Crystal, Space group, Method, Computed LAK direct–fundamental gap difference [eV]
Nb2I5Br3, P1, LAK, 0.00